DFT results

Task: estimate the DFT-r2SCAN result for Ti<sub>Co</sub><sup>×</sup> (4-fold site) in Ti<sub>4</sub>Co<sub>7</sub>Ge<sub>6</sub> in Im-3m (34-atom supercell, referenced to the pure elements) (remark: doubtful: it includes the strain energy of another functional's geometry).
Answer: E<sub>f</sub> 1.3 eV

Task: estimate the DFT-HSE06 result for a neutral Ti-on-Pd antisite in TiPtPd in Pnma (24-atom cell, from the pure elements) (remark: doubtful: it includes the strain energy of another functional's geometry).
Answer: E<sub>f</sub> 0.5 eV

Q: What does DFT-r2SCAN give for V<sub>Cd</sub><sup>×</sup> (site 5 of 8) in ordered CdS<sub>0.75</sub>Se<sub>0.125</sub>Te<sub>0.125</sub> in R3m (48-atom supercell, referenced to the pure elements)?
A: The E<sub>f</sub> is 4.4 eV.

Task: estimate the DFT-HSE06 result for a neutral C vacancy in Sc3PtC in Imma (30-atom cell, from the pure elements) (remark: doubtful: it includes the strain energy of another functional's geometry).
Answer: E<sub>f</sub> 1.1 eV

Task: estimate the DFT-r2SCAN result for a neutral Se vacancy (site 1 of 8) in Cd5Zn3Se8 in P3m1 (48-atom cell, from the pure elements).
Answer: E<sub>f</sub> 2.9 eV

Q: What does AM05 give for V<sub>O</sub><sup>×</sup> (next to 1 Ag, 1 Pt and 2 Sc) in ScAgPtO<sub>4</sub> in Imma (28-atom supercell, referenced to the pure elements) (remark: doubtful: it includes the strain energy of another functional's geometry)?
A: The E<sub>f</sub> is 2.6 eV.

Q: What does PET-OMAD-S (machine-learned potential) give for Ca<sub>Pd</sub><sup>×</sup> in Ca<sub>3</sub>Pd<sub>2</sub>As<sub>4</sub> in C2/m (36-atom supercell, referenced to the pure elements)?
A: The E<sub>f</sub> is 0.5 eV.

Task: estimate the DFT-PBEsol result for a neutral H interstitial in LaFeAl11 in P-1 (26-atom cell, from the pure elements).
Answer: E<sub>f</sub> 0.1 eV

Task: estimate the DFT-HSE06 result for V<sub>Ba</sub><sup>×</sup> (14-fold site) in Ba<sub>4</sub>Ag<sub>2</sub>O in P2<sub>1</sub>/m (28-atom supercell, referenced to the pure elements) (remark: doubtful: it includes the strain energy of another functional's geometry).
Answer: E<sub>f</sub> 1.6 eV

Q: What does DFT-r2SCAN give for V<sub>Ti</sub><sup>×</sup> (next to 3 C) in Ti<sub>3</sub>CAsN in P-3m1 (48-atom supercell, referenced to the pure elements)?
A: The E<sub>f</sub> is 5.2 eV.

Q: What does r²SCAN+SOC give for a neutral Sr-on-Ca antisite in SrCa2Ir in Cmcm (24-atom cell, from the pure elements) (remark: doubtful: it includes the strain energy of another functional's geometry)?
A: The E<sub>f</sub> is 0.3 eV.

Task: estimate the DFT-r2SCAN result for Pt<sub>P</sub><sup>×</sup> in BaPt<sub>2</sub>P in I4<sub>1</sub>/amd (32-atom supercell, referenced to the pure elements).
Answer: E<sub>f</sub> 1.9 eV

Q: What does optB88-vdW give for V<sub>Ga</sub><sup>×</sup> (5-fold site) in CaIrGa<sub>3</sub> in I4mm (25-atom supercell, referenced to the pure elements) (remark: doubtful: it includes the strain energy of another functional's geometry)?
A: The E<sub>f</sub> is 1.2 eV.

Q: What does optB88-vdW give for a neutral In-on-Ga antisite (site 1 of 3) in InGa5P6 in R3 (24-atom cell, from the pure elements) (remark: doubtful: it includes the strain energy of another functional's geometry)?
A: The E<sub>f</sub> is 0.7 eV.

Task: estimate the DFT-r2SCAN result for V<sub>La</sub><sup>×</sup> in La<sub>3</sub>MoO<sub>6</sub> in R-3 (40-atom supercell, referenced to the pure elements) (remark: not the ground state).
Answer: E<sub>f</sub> 5.1 eV

Q: What does PET-MAD-S 1.6 (machine-learned potential) give for V<sub>Ga</sub><sup>×</sup> in ZrRuCoGa in F-43m (32-atom supercell, referenced to the pure elements)?
A: The E<sub>f</sub> is 3.7 eV.

Task: estimate the MS0 result for V<sub>Ag</sub><sup>×</sup> in ordered Ba<sub>0.5</sub>Sr<sub>0.5</sub>AgSb in P-3m1 (24-atom supercell, referenced to the pure elements) (remark: doubtful: it includes the strain energy of another functional's geometry).
Answer: E<sub>f</sub> 0.8 eV

Q: What does MACE-MPA-0 (machine-learned potential) give for As<sub>i</sub><sup>×</sup> in Al<sub>6</sub>P<sub>4</sub>AsSb in Pm (48-atom supercell, referenced to the pure elements)?
A: The E<sub>f</sub> is 2.8 eV.

Q: What does DFT-HSE06 give for a neutral Te-on-Se antisite (site 3 of 3) in Mg2Cd3Se3Te2 in Cm (30-atom cell, from the pure elements) (remark: doubtful: it includes the strain energy of another functional's geometry)?
A: The E<sub>f</sub> is 0.5 eV.

Task: estimate the BLYP result for V<sub>Al</sub><sup>×</sup> (8-fold site) in Y<sub>3</sub>Ru<sub>2</sub>Al<sub>9</sub> in Immm (28-atom supercell, referenced to the pure elements) (remark: doubtful: it includes the strain energy of another functional's geometry).
Answer: E<sub>f</sub> 1.5 eV

Q: What does DFT-r2SCAN give for a neutral Be vacancy in MgBe2P2 in P-3m1 (45-atom cell, from the pure elements)?
A: The E<sub>f</sub> is 2.2 eV.

Task: estimate the DFT-PBEsol result for O<sub>i</sub><sup>×</sup> in ordered Sn<sub>0.8</sub>Ge<sub>0.2</sub>Te in C2/m (30-atom supercell, referenced to the pure elements) (remark: doubtful).
Answer: E<sub>f</sub> -1.1 eV

Q: What does DFT-r2SCAN give for a neutral In vacancy (site 6 of 6) in In6GaAs5Sb2 in Cm (42-atom cell, from the pure elements)?
A: The E<sub>f</sub> is 1.8 eV.

Q: What does PET-OMAD-S (machine-learned potential) give for V<sub>Mg</sub><sup>×</sup> (site 3 of 3) in Mg<sub>5</sub>HfAu<sub>6</sub> in P-1 (24-atom supercell, referenced to the pure elements)?
A: The E<sub>f</sub> is 1.9 eV.

Q: What does OFR2 give for V<sub>O</sub><sup>×</sup> (next to 2 Sc) in Ba<sub>3</sub>Sc<sub>2</sub>ZrO<sub>9</sub> in P-3m1 (30-atom supercell, referenced to the pure elements) (remark: doubtful: it includes the strain energy of another functional's geometry)?
A: The E<sub>f</sub> is 0.0 eV.

Task: estimate the OFR2 result for V<sub>C</sub><sup>×</sup> (site 2 of 2) in Y<sub>8</sub>C<sub>4</sub>Bi in C2/m (26-atom supercell, referenced to the pure elements) (remark: doubtful: it includes the strain energy of another functional's geometry).
Answer: E<sub>f</sub> 1.6 eV

Task: estimate the DFT-r2SCAN result for O<sub>i</sub><sup>×</sup> in Nb<sub>3</sub>Cu in P4/nmm (32-atom supercell, Cu-rich conditions).
Answer: E<sub>f</sub> -3.2 eV

Q: What does DFT-HSE06 give for Sc<sub>Y</sub><sup>×</sup> (site 2 of 2) in La<sub>2</sub>Y<sub>3</sub>ScTe<sub>6</sub> in P-1 (36-atom supercell, referenced to the pure elements) (remark: doubtful: it includes the strain energy of another functional's geometry)?
A: The E<sub>f</sub> is 0.7 eV.

Q: What does MS0 give for F<sub>i</sub><sup>×</sup> in RuWO<sub>5</sub> in Pmma (28-atom supercell, referenced to the pure elements) (remark: doubtful: it includes the strain energy of another functional's geometry)?
A: The E<sub>f</sub> is 0.0 eV.

Task: estimate the DFT-HSE06 result for V<sub>Ag</sub><sup>×</sup> (site 1 of 3) in Ag<sub>5</sub>Al in Cmmm (36-atom supercell, Ag-rich conditions) (remark: doubtful: it includes the strain energy of another functional's geometry).
Answer: E<sub>f</sub> 0.6 eV

Q: What does rVV10 give for Ga<sub>In</sub><sup>×</sup> in InGaSe<sub>3</sub> in C2/m (30-atom supercell, referenced to the pure elements)?
A: The E<sub>f</sub> is 0.1 eV.

Task: estimate the DFT-HSE06 result for a neutral H interstitial in ScCoSn4 in Fmmm (24-atom cell, from the pure elements) (remark: doubtful: it includes the strain energy of another functional's geometry).
Answer: E<sub>f</sub> 0.3 eV